La3Al2 (space group P4/mbm) / r²SCAN / interband ε2 (3 eV) 6.5 / interband ε2 (5 eV) 5.8
Cu$_5$Zr (space group P6/mmm) / r²SCAN / interband ε2 (3 eV) 11 / interband ε2 (5 eV) 6.3
La$_3$Sb$_2$As (space group Immm) / r²SCAN+rVV10 / interband ε2 (3 eV) 11 / interband ε2 (5 eV) 9.3
Au$_5$Cu$_2$Ca$_4$ (space group P2/m) / r²SCAN / interband ε2 (0.5 eV) 73 / interband ε2 (0.75 eV) 31 / interband ε2 (1 eV) 19 / interband ε2 (1.25 eV) 15 / interband ε2 (1.5 eV) 15 / interband ε2 (2 eV) 12
SnIn$_9$Mg$_2$ (space group P4/mmm) / r²SCAN / interband ε2 (0.5 eV) 251 / interband ε2 (0.75 eV) 130 / interband ε2 (1 eV) 92 / interband ε2 (1.25 eV) 55 / interband ε2 (1.5 eV) 34 / interband ε2 (2 eV) 14
AuSb$_2$Se (space group Pmmm) / r²SCAN / interband ε2 (0.5 eV) 107 / interband ε2 (0.75 eV) 51 / interband ε2 (1 eV) 38 / interband ε2 (1.25 eV) 37 / interband ε2 (1.5 eV) 31 / interband ε2 (2 eV) 28
Zn$_2$Ni$_2$NbTi$_2$ (space group R-3m) / r²SCAN / interband ε2 (3 eV) 17 / interband ε2 (5 eV) 9.2
GaRh$_3$Y$_3$ (space group Cmcm) / r²SCAN / interband ε2 (0.5 eV) 70 / interband ε2 (0.75 eV) 56 / interband ε2 (1 eV) 38 / interband ε2 (1.25 eV) 25 / interband ε2 (1.5 eV) 20 / interband ε2 (2 eV) 16